First-principles data

Within DFT (r2SCAN), Cu4Rh intermetallic (I4/m) is found to have a formation energy of 0.02 eV/atom.

MgSnN2 (R-3m) was studied in DFT (r2SCAN), where its elastic stiffness coefficient c13 equals 55.36 GPa, its elastic stiffness coefficient c33 equals 365.5 GPa, its elastic stiffness coefficient c44 equals 106.0 GPa, its isotropic Poisson ratio (VRH) equals 0.204, its longitudinal sound speed in the polycrystalline material equals 7.450 km/s and its transverse sound velocity vt of the polycrystalline aggregate equals 4.541 km/s.

Li9NTe3 (Pm-3m) was studied in hybrid DFT (HSE06), where its strong-absorption onset (α = 10 μm⁻¹) equals 4.334 eV, its reflectivity at 589 nm equals 16.91 %, its real refractive index (589 nm) equals 2.397, its k at 589 nm equals 0.000, its real refractive index (193 nm) equals 2.335 and its k at 193 nm equals 1.972.

wurtzite zinc monoxide (+2.25% shear deformation between [11-20] and [1-100]) was studied in DFT (r2SCAN), where its me* equals 0.19 m0. Experimentally, unstrained ZnO (wurtzite, P63mc) has an electron mass of 0.27 m_e.

NiCu10Al3 intermetallic (P3m1) was studied in EAM (force field), where its wavenumber of the lowest-lying optical phonon at the Brillouin zone centre (negative if imaginary) equals 17.01 cm⁻¹.

Within DFT (PBEsol), the mercury magnesium zinc telluride HgMg2ZnTe4 (Pmm2) is found to have a G_VRH of 14.24 GPa, a Young's modulus (Voigt–Reuss–Hill average) of 38.26 GPa, an isotropic Poisson ratio (VRH) of 0.343, a longitudinal sound speed in the polycrystalline material of 3.347 km/s and a transverse sound velocity vt of the polycrystalline aggregate of 1.635 km/s.

Within hybrid DFT (HSE06), Pd5In intermetallic (Cmmm) (+3.6% shear deformation between [010] and [100]) (remark: doubtful: the run may have ended in a false, metastable or unconverged electronic or spin state) is found to have a density of states within about 0.2 eV of the Fermi energy of 0.495 states/eV per atom.

Within optPBE-vdW, Ti2STe3 (Pm) (remark: doubtful: it includes the strain energy of another functional's geometry) is found to have a formation energy of -0.91 eV/atom.

Within DFT (PBEsol), the platinum tantalum oxide PtTa2O6 (P42/mnm) (remark: doubtful: a missing or small moment may come from starting with too little spin, or none) is found to have a density of states within about 0.4 eV of the Fermi energy of 0.422 states/eV per atom.

U3RuRh2Sn3 intermetallic (P-6) ((0001) plane strained biaxially by +1.5%) was studied in DFT (r2SCAN) (remark: doubtful), where its V/N equals 21.5 Å^3/atom.

Within PET-OMat-S (machine-learned potential), Sr2IrPtSi2 (P-4m2) (+1.8% shear strain between [100] and [001]) is found to have an E_strained − E_unstrained of 3.056 meV atom⁻¹ and a shear stress τ of -0.270 GPa.

the indium gallium aluminum nitride In3GaAl3N7 (R3m) was studied in PET-OMAD-S+D3(BJ) (machine-learned potential), where its formation energy equals -0.68 eV/atom.